compound, case, method, remark, result
decomposition of SiCl₃OC(CH₃)(CHC(CH₃)(O))* into SiCl₂OC(CH₃)(CHC(CH₃)(O))* and Cl* on the Sc/Si termination of ScSi(010) (c < a < b axis convention), -, harmonic transition-state theory on r2SCAN+rVV10//rev-vdW-DF2, "the same calculation in rev-vdW-DF2 missed its lab check on barriers; a lower, chelated state may have been missed; it probably has a faster way to split", log10 of the forward rate constant in s⁻¹ at 200 °C 10.7; log10 of the forward rate constant in s⁻¹ at 300 °C 11.1; log10 of the forward rate constant in s⁻¹ at 400 °C 11.4
dissociation of adsorbed Mo(PF₃)₆ to adsorbed Mo(PF₃)₅ and PF₃ on the Mo(110) surface with NH preadsorbed at a coverage of 6.8 nm⁻², A = 1.75 nm², harmonic transition-state theory on RPBE//rev-vdW-DF2, "only an estimate, as no saddle converged; may be too fast, as any rise to the separated fragments isn't counted; the reactant is unbound in this method, so this means little", log10 of the forward rate constant in s⁻¹ at 200 °C -5.7; log10 of the forward rate constant in s⁻¹ at 300 °C -2.5; log10 of the forward rate constant in s⁻¹ at 400 °C -0.2
reaction Ni(tmeda)Cl* → NiCl* + tmeda* on Ni(111), tmeda: tetramethylethylenediamine, harmonic transition-state theory on optB88-vdW//rev-vdW-DF2, "the same calculation in rev-vdW-DF2 missed its lab check on barriers; only an estimate, as no saddle converged", "log10 of the forward rate constant in s⁻¹ at 200 °C -0.3; log10 of the forward rate constant in s⁻¹ at 300 °C 2.0; log10 of the forward rate constant in s⁻¹ at 400 °C 3.7; common logarithm of the rate constant of the back reaction in s⁻¹ per site, at 300 °C and unit coverages 9.0"
decomposition of Si₃H₈* to SiH₃SiHSiH₃* + H* over silicon-terminated Mo₃Si(110) with preadsorbed fluorine (14.8 atoms/nm²), A = 1.35 nm², harmonic transition-state theory on r2SCAN+rVV10//rev-vdW-DF2, the same calculation in rev-vdW-DF2 missed its lab check on clean surfaces' barriers; the surface itself rearranges; the layer rearranges into a lower form than its reference; it may split as it lands; counts from the reactant's rearranged layer; may include a further rebuilding of the surface, log10 of the forward rate constant in s⁻¹ at 200 °C 1.2; log10 of the forward rate constant in s⁻¹ at 300 °C 2.9; log10 of the forward rate constant in s⁻¹ at 400 °C 4.0
the reaction CH3C(CH)C(CH)CH3* → CH3C(C)C(CH)CH3* + H* on Al/Ru-terminated RuAl(110), -, harmonic transition-state theory on rev-vdW-DF2, this method missed its lab check on barriers, "log10 of the forward rate constant in s⁻¹ at 200 °C 12.6; log10 of the forward rate constant in s⁻¹ at 300 °C 12.8; log10 of the forward rate constant in s⁻¹ at 400 °C 12.9; common logarithm of the rate constant of the back reaction in s⁻¹ per site, at 300 °C and unit coverages 8.4"
surface decomposition of CHNH* to HCN* + H* on the Al termination of NiAl(100), -, harmonic transition-state theory on r2SCAN+rVV10//rev-vdW-DF2, the same calculation in rev-vdW-DF2 missed its lab check on barriers, "log10 of the forward rate constant in s⁻¹ at 200 °C -8.5; log10 of the forward rate constant in s⁻¹ at 300 °C -4.6; log10 of the forward rate constant in s⁻¹ at 400 °C -1.8; common logarithm of the rate constant of the back reaction in s⁻¹ per site, at 300 °C and unit coverages -2.0"
reaction Al(N(CH3)2)(Cp)* → Al(Cp)* + N(CH3)2* on Al/Cu-terminated θ-CuAl2(101), -, harmonic transition-state theory on optB88-vdW//rev-vdW-DF2, the same calculation in rev-vdW-DF2 missed its lab check on barriers, "log10 of the forward rate constant in s⁻¹ at 200 °C 8.6; log10 of the forward rate constant in s⁻¹ at 300 °C 9.4; log10 of the forward rate constant in s⁻¹ at 400 °C 10.0; common logarithm of the rate constant of the back reaction in s⁻¹ per site, at 300 °C and unit coverages 10.1"
reaction Ti(CH3)CpCl2* → TiCpCl2* + CH3* on Al-terminated Al3Ti(110), -, harmonic transition-state theory on optB88-vdW//rev-vdW-DF2, the same calculation in rev-vdW-DF2 missed its lab check on barriers, "log10 of the forward rate constant in s⁻¹ at 200 °C 7.0; log10 of the forward rate constant in s⁻¹ at 300 °C 8.3; common logarithm of the rate constant of the back reaction in s⁻¹ per site, at 300 °C and unit coverages 1.5"